Calculated properties

Compound  Symmetry  Case  Functional  Remark  Result
(0 0 1)-oriented Li2Cu2TeO6 surface  #12  a half-occupied layer of Li termination above 2 O, pattern: 2 of 2 that end so  r²SCAN  -  surface energy γ 0.60 J m⁻²
(1 2 1)-oriented MgRh4 surface  #87  MgRh4 termination above MgRh4  r²SCAN  -  surface energy γ 1.84 J m⁻²
K2LiAlP2  #72  Al_Li defect  HSE  -  transition level ε(+2/+1) measured from the VBM 1.84 eV; transition level ε(+2/+1) measured down from the CBM 0.81 eV; transition level ε(+1/0) measured from the VBM 2.14 eV; donor ionization energy (+1/0) 0.51 eV
ZnTa2O6  P42/mnm  O vacancy, site 4f at 0.31 0.31 0  r2SCAN with HSE06 band edges  further charges may be stable  transition level ε(+2/0) measured from the VBM 3.35 eV; transition level ε(+2/0) measured down from the CBM 1.12 eV
cubic RuTe2  -  O_Te defect, defect formation energy minimized over growth conditions  r2SCAN with HSE06 band edges  further charges may be stable  midgap formation energy 2.50 eV
Tb3Cu3Sb4  #220  V_Cu defect  HSE  4f levels left out  acceptor ionization energy (0/-1) 0.01 eV; transition level ε(0/-1) measured down from the CBM 0.56 eV
bixbyite La2O3  -  S_O defect  HSE  further charges may be stable  emission FWHM at 300 K for hole capture in charge state -1 0.56 eV
high-temperature monoclinic BiPO4  -  O_i defect  DD-RSH-CAM  -  transition level ε(+1/0) measured from the VBM 1.83 eV; donor ionization energy (+1/0) 4.74 eV; transition level ε(0/-2) measured from the VBM 3.47 eV; transition level ε(0/-2) measured down from the CBM 3.09 eV
(1 3 1)-oriented LaY5Sb6 surface  #12  LaY5Sb6 termination above LaY5Sb6  r2SCAN+rVV10  -  surface energy γ 0.72 J m⁻²
(0001)-oriented Ca5Sb3 surface  #193  Ca3Sb3 termination above 2 Ca  r2SCAN+rVV10  -  electron work function 3.49 eV
zinc-blende CdTe  #216  As_Te–V_Cd  HSE  As_Te–v_Cd can rearrange into a lower defect; shallow levels aren't counted  most negative stable charge state -2 e
(0 0 1)-oriented Sr2Rh4GaSb3 surface  #115  Sr termination above Rh and, on the other side, Sb termination above 2 Rh  r²SCAN  -  γ_avg 1.01 J m⁻²; mean tensile surface stress τ (in-plane average) 0.8 N/m
WC-type MoN  #187  dilute F_N defect  r²SCAN  with a chemical potential of -1.09 eV for the replaced atom  solution energy E_sol (elemental solute reference) -0.55 eV
NiO2  #194  -  r2SCAN+U+rVV10  -  electron affinity of the monolayer 6.96 eV; layer thickness d (between outermost atomic centres) 1.89 angstrom; monolayer strain on release from the crystal 0.0 %; interlayer distance in the bulk crystal 4.82 angstrom; nearest atom-pair distance across the interlayer gap 2.93 angstrom
(1 1 2)-oriented MnCu3 surface  #139  MnCu3 termination above MnCu3  r²SCAN  -  site-projected magnetic moment of the outermost Mn atoms 4.09 μ_B
monoclinic CsSnCl3  P21/c  (010) surface, ending in SnCl over Cl, Cl and 2 Cs  r2SCAN+rVV10  -  occupied surface-state energy relative to the VBM 0.54 eV; tensile surface stress τ averaged over in-plane directions 0.2 N/m